Simulation summary

| crystal | space group | system | functional | remark | result |
|---|---|---|---|---|---|
| hydroxylated monoclinic HfO2(-111), with 2.3 terminal OH and 2.3 bridging OH per nm² | - | B atom (bonded to 3 C, and to O of the surface) of intact adsorbed BMe3, coverage 0.76 per nm² | PBEsol ΔSCF on r2SCAN+rVV10 geometries | its lab check passed, but had no case like this | core-level B 1s binding energy (from the vacuum level of the adsorbate-free surface, calibrated to one measured line) 193.76 eV |
| SH- and H-passivated Ge(100)-2×1 (one of each per dimer, SH lining one side of the row and H the other) | - | surface S atom (bonded to Ge, and to W of the adsorbate; 0.1 Å above the adsorbate-free surface's top heavy atom) beside the adsorbed product of the step S-H* + WF6 → S-WF5* + HF, adsorbed at a surface density of 0.78 × 10¹⁴ per cm² | r2SCAN on r2SCAN+rVV10 geometries | the product may have lower forms; less sure, as electrons probably drifted into a level that the hole pulls down | Bader charge of S (with the core hole, counting its charge) -0.45 e |
| OH-terminated MgO(111) with a bridging OH density of 13.1 nm⁻² | - | surface O atom (bonded to H and 3 Mg, and to Zr of the adsorbate; donating an H bond to Cl; 0.2 Å above the adsorbate-free surface's top heavy atom; one of 3 alike) beside intact adsorbed ZrCl4, adsorbed at a surface density of 1.09 × 10¹⁴ per cm² | r2SCAN on r2SCAN+rVV10 geometries | - | Bader charge of O (ground state) -1.44 e; Bader charge of O (with the core hole, counting its charge) -1.11 e; range of the initial-state O 1s shifts over the like atoms (highest less lowest) 0.06 eV |
| α-Al2O3 | R-3c | Bi on Al's site, charge +1, spin 1/2, about C3 symmetry | PBEsol on HSE06 geometries | - | net spin on all the Al atoms 0.00 electrons; net spin on all the Bi atoms 0.23 electrons; net spin on all the O atoms 0.77 electrons |
| Ti$_{2}$CN | #141 | Fe$_\text{Ti}$, chemically ordered alloy | optB86b-vdW on r2SCAN geometries | not checked against measurements | solution energy (against bulk Fe and bulk Ti) 4.12 eV |
| S adsorbed on Ru(10$\bar{1}$1) | - | most favorable site, 1.5 S atoms nm⁻² | RPBE on rescaled rev-vdW-DF2 geometries | the same calculation in rev-vdW-DF2 missed its lab check on pure metals | adsorption energy (S taken from gaseous H2S minus H2, negative if exothermic) -2.55 eV |
| NbAl3 | I4/mmm | Cl trapped at a vacancy of Nb, Cl next to 8 Al | r²SCAN | - | vibrational energy ħω of Cl in the fixed host (lowest of three modes) 26 meV; vibrational energy ħω of Cl in the fixed host (middle of three modes) 26 meV; vibrational energy ħω of Cl in the fixed host (highest of three modes) 32 meV |
| Si diffusing inward at the Al-terminated γ-TiAl(110) surface | - | indices of the four-atom cell, 1.5 Si atoms/nm², from its most stable site on the surface to that up to 2.15 Å deep | RPBE + harmonic transition-state theory on rescaled rev-vdW-DF2 geometries and vibrations | not checked against measurements; metastable, as a structure with a displaced host atom lies lower; a whole plane shifted sideways, so it may depend on the slab's size; a lower route may have been missed; rough, as the saddle is mainly a motion of other atoms; the saddle leads to a state with a displaced host atom | log10 of the rate constant in s⁻¹ (200 °C) -7.7; log10 of the rate constant in s⁻¹ (300 °C) -4.3; log10 of the rate constant in s⁻¹ (400 °C) -1.9 |
| zeta-Nb$_{2}$O$_{5}$ | - | Hf$_\text{Nb}$ | DD-RSH-CAM | this method missed its lab check | highest stable charge 1 e; lowest stable charge -1 e |
| Mo(110) slab with a p(2×1) array of O adatoms in threefold-coordinated hollows (½ monolayer) | - | Zr atom (in C9H24N3Zr; bonded to 3 N, H and C, and to 2 O of the surface) of reacted Zr(NEtMe)4 (split into C9H24N3Zr (on Mo and O) and C3H8N (on Mo)), adsorbed at a surface density of 0.55 × 10¹⁴ per cm² | r2SCAN on r2SCAN+rVV10 geometries | other products may be lower | Bader charge of Zr (ground state) 2.29 e; Bader charge of Zr (with the core hole, counting its charge) 2.05 e; adsorbate's gain of Bader electrons with the core hole (which overstates the charge transfer) 0.93 |
| CH$_{3}$C(O)O* → CH$_{2}$C(O)O* + H* on Pt(111) | - | - | harmonic transition-state theory on rev-vdW-DF2 | this method missed its lab check on barriers | log10 of the forward rate constant in s⁻¹ (200 °C) -1.9; log10 of the forward rate constant in s⁻¹ (300 °C) 0.5; log10 of the forward rate constant in s⁻¹ (400 °C) 2.2; log10 of the backward rate constant in s⁻¹ (300 °C, per site at unit coverages) 5.6 |
| amorphous indium zinc oxide with an atomic In:Zn ratio of 5:1 | - | In atom (neighbours O at 2.16, 2.16, 2.24, 2.25 and 2.34 Å; H at 1.87 Å; nearest metal Zn at 3.15 Å; 1.87 Å from the defect) at an O vacancy holding two H (charge 0; as two H on metals; the missing O was bonded to 3 In; nearest metals In at 1.8 Å, In at 2.2 Å, In at 2.3 Å, In at 3.1 Å and In at 3.3 Å) | LAK ΔSCF on r2SCAN geometries | not checked against measurements; a learned potential made the glass; includes a lasting rearrangement of the glass | core-level In 3d binding-energy shift (relative to its element's mean in the defect-free film) 0.19 eV |
| SiO$_{2}$ (amorphous, low density) | - | one NO molecule, lowest-energy solute site in one amorphous cell, centred 3.28 Å from the nearest atom of the solute-free host, minimum solute–host separation r(N–O) = 3.12 Å | r2SCAN on r2SCAN+rVV10 geometries | not checked against measurements; the glass is a bond-switching model; the search can miss sites where the gas takes an electron or reacts | solution energy (from the free gas, negative if bound) -0.12 eV |
| PtAl2 | Fm-3m | F trapped at a vacancy of Pt, F next to 2 Al | r²SCAN | not checked against measurements; the lowest interstitial has a host atom off its site, which may take a high barrier to reach; in the undisturbed crystal it would dissolve less, bind to vacancies more strongly and perhaps move faster | binding energy of interstitial F to the vacancy (positive if they attract, without zero-point energy) 1.80 eV; binding energy of interstitial F to the vacancy (positive if they attract, with zero-point energy) 1.81 eV |
| a-In–Ga–Zn–O with cation ratio In:Ga:Zn = 5:1:6 | - | O atom (bonded to 4 In; 3.43 Å from the defect) at interstitial H (charge -1; as a hydroxyl; nearest metals In at 2.7 Å, Zn at 2.7 Å, Ga at 2.8 Å, Zn at 2.8 Å and Zn at 3.3 Å) | LAK on r2SCAN geometries | such values missed their lab check; a learned potential made the glass; it may ionize in a larger cell; metals trap two of the electrons, and in HSE06 such forms are almost never as stable as charge +1; the sign means little, as η is near 1 | quadrupole coupling C_Q of ¹⁷O 2.09 MHz |
| Ga7AlAs8 | F-43m | interstitial Ti, an ordered alloy | DD-RSH-CAM | a lower state may be missing; this method missed its lab check on levels | emission width at 300 K (electron capture at charge +2) 0.21 eV |
| amorphous In-Ga-Sn oxide (In:Ga:Sn = 1:1:1) | - | - | r²SCAN | a learned potential made the glass | mean In-O bond length 2.193 Å; mean Sn-O bond length 2.075 Å |
| RhCl(CO)$_{2}$ adsorbed on Rh(211) with a precoverage of 7.5 CH$_{3}$ nm⁻² | - | surface cell area 1.07 nm² | RPBE//rev-vdW-DF2 | the same calculation in rev-vdW-DF2 missed its lab check on clean surfaces; the layer rearranges into a higher form than its reference, and a lower one may exist | adsorption energy (negative if bound) 0.96 eV |
| MoSSe (Se-Mo-S upward) sliding atop MoSSe (S-Mo-Se upward) from AbA BcB to AbA CaC stacking | - | P$_{⊥}$ = 8 GPa, sites bottom → top, anions uppercase | DFT-LDA | not checked against measurements | lattice constant (fixed at the lone layer's) 3.182 Å; change in the electrostatic potential step (vacuum above minus below) 239.8 mV; switchable 2D polarization (half the magnitude of the change in the vertical dipole per area) 1.062 pC/m; sliding barrier 70.23 meV per unit cell; sliding barrier per area 8.011 meV/Å²; peak interlayer shear stress 2185 MPa |
| ZrSi$_{2}$ | #63 | C49 structure, axes c < a < b, in tension along [001], other stresses relaxed | GGA-PBEsol | - | true tensile stress (at 1% tensile strain) 2.43 GPa; true tensile stress (at 2.5% tensile strain) 5.93 GPa; true tensile stress (at 5% tensile strain) 10.9 GPa; true tensile stress (at 7.5% tensile strain) 14.6 GPa |
| a-In–Ga–Zn–O with cation ratio In:Ga:Zn = 2:3:1 | - | O atom (bonded to 2 Ga and 1 Zn at 1.84 to 2.14 Å), non-defective cell, melt-quench realization 4 | r2SCAN with semicore states | such values missed their lab check; a learned potential made the glass | quadrupole coupling C_Q of ¹⁷O 3.78 MHz |
| 5-layer stack of InSe in AbbA BccB AbbA CaaC AbbA stacking | - | stacking notation starts at the bottom, capitals mark anions | r2SCAN+rVV10 | not checked against measurements | mean electrostatic potential at layer 5's atoms minus layer 4's (from the bottom) -16.6 mV; electron transfer upward from layer 4 to layer 5 0.46 ×10¹² cm⁻² |
| diffusion of the interstitial N along the coincidence interface of tetragonal MoSi2(110) with N-terminated wurtzite AlN(000-1) | - | 4:9 coincidence cell, rotation angle 0.1°, AlN strained by -2.8% and -3.1% | RPBE | the same calculation in r2SCAN missed its lab check; an idealized interface | segregation energy from the same defect in bulk MoSi2 (negative if bound) -3.43 eV |
| fcc Cu Σ3(111)[1$\bar{1}$0] symmetrical tilt grain boundary with Ir solute | - | solute swapped for a Cu atom 2.1 Å from the plane of the boundary, one per 0.66 nm² of boundary area | r²SCAN | this method missed its lab check | segregation energy from a substitutional site in bulk Cu (negative if bound) 0.04 eV |
| amorphous gallium zinc oxide with an atomic Ga:Zn ratio of 1:1 | - | Zn atom (bonded to 4 O at 1.87 to 2.03 Å), non-defective cell, melt-quench realization 6 | LAK on r2SCAN geometries | such values missed their lab check; a learned potential made the glass | quadrupole coupling C_Q of ⁶⁷Zn -22.9 MHz |
| elementary step H$_{2}$_ads → 2 H_ads at the Si-terminated Mo$_{5}$Si$_{3}$(110) surface | - | - | RPBE//rev-vdW-DF2 | the path may rise further; probably too high; only an estimate, as no saddle converged | activation barrier from the adsorbed reactant 0.23 eV; energy of the transition state relative to the gas-phase reactant 0.25 eV |
| aqueous-phase scission of the silicon–oxygen bond in Si(OSiH$_{3}$)F$_{2}$-OSiH$_{3}$ (a molecular model for SiO$_{2}$) by H$_{3}$PO$_{4}$ | - | no additional explicit H2O molecules, 1 mol/L etchant, associative route | LC-ωPBE-D3(BJ)/SMD//B3LYP-D4 | this method missed its lab check; the change with temperature is unreliable | log10 of the Eyring rate per bond in s⁻¹ (80 °C, 1 mol/L of etchant) 2.8; log10 of the Eyring rate per bond in s⁻¹ (160 °C, 1 mol/L of etchant) 2.8 |
| cubic Y$_{2}$O$_{3}$ | - | H$_\text{i}$–H$_\text{i}$, charge 0, C1 symmetry, local vibrational mode: the 3rd highest of 6 | r²SCAN | the structure may be metastable in r2SCAN | share of the mode's kinetic energy (on the defect's H nearest to Y) 0.98; angle of the motion from a ⟨110⟩ direction (for the defect's H nearest to Y) 7 degrees |
| HfZrO$_{4}$ | #7 | Ta$_\text{Hf}$, polar orthorhombic phase, Hf and Zr in alternate (001) planes, charge 0, spin 1/2, about C1 symmetry, nucleus: Zr with 7 O at 2.04 to 2.26 Å, 3.46 Å from the atom with the most spin | HSE | hardly checked against measurements for such a metal; the isotropic part is numerically unsure by about 3 MHz; the isotropic part lacks core polarization | isotropic ⁹¹Zr hyperfine coupling a -7.47 MHz |
| Co/Si-terminated CoSi$_{2}$(110) with adsorbed cyclo-C(CHCH$_{3}$)CHCHCHCH | - | - | r2SCAN+rVV10//rev-vdW-DF2 | the same calculation in rev-vdW-DF2 missed its lab check | adsorption energy (negative if bound) -2.59 eV; formation energy (against CH4(g) and H2(g)) 6.75 eV |
| reaction Co(iPr-dad)2* → Co(iPr-dad)* + iPr-dad* on Co/Si-terminated CoSi(100) precovered with 2.6 CH3 per nm² | - | 1.56 nm² cell, iPr-dad: 1,4-diisopropyl-1,4-diazabutadiene | RPBE//rev-vdW-DF2 | the program warned about an electronic state; no saddle, and the path may rise further; the reactant is unbound in this method, so this means little | energy of the proposed path's top above the adsorbed reactant 2.05 eV |
| Hf-site Ga near the a-HfO$_{2}$/a-InGaZnO$_{4}$ interface | - | interface 2, depth 2.0 Å into a-HfO$_{2}$, 6 oxygen neighbors | HSE | one site in one model | net spin moment (charge state 0) 1 μB; length of the Ga atom's shortest bond, to O (charge state 0) 1.805 Å; intrinsic atomic orbital (IAO) charge of the Ga atom (charge state 0) 1.04 e; largest Hirshfeld spin of one atom, on O (charge state 0) 0.47 μB |